crystal, system, functional, remark, "core-level Hf 4f7/2 binding energy (from the vacuum level of the adsorbate-free surface, calibrated to one measured line) [eV]"
bare monoclinic-phase HfO2 (001) substrate, "surface Hf atom (bonded to 6 O, and to Cl of the adsorbate; 0.6 Å below the adsorbate-free surface's top heavy atom) beside intact adsorbed MoO2Cl2, areal coverage of 0.95 per square nanometer", PBEsol ΔSCF on r²SCAN+rVV10 geometries, "its lab check passed, but had no case like this; the surface is metastable, as it has a lower form; partly dissociated, with a bond stretched by over 18%; its calibration, in a metal, may not carry over; at best metastable, as a reacted form is lower; a bond of the surface opens; less sure for a transition metal in a compound", 21.82
low-cristobalite SiO2 (101) facet terminated by single silanols at 4.9/nm², "Hf atom (in Cl3H2HfO3Zr; bonded to 2 O and 3 Cl) of the adsorbed product of the step Zr-O-H* + HfCl4 → Zr-O-HfCl3* + HCl (earlier: ZrCl4 binds at O-H and loses Cl as HCl, then H2O replaces the grafted group's Cl with OH, releasing HCl (three times)), areal coverage of 0.61 per square nanometer", HSE06 ΔSCF on r²SCAN+rVV10 geometries, "its lab check passed, but had no case like this; its calibration, in a metal, may not carry over; the product may have lower forms; less sure for a transition metal in a compound", 23.02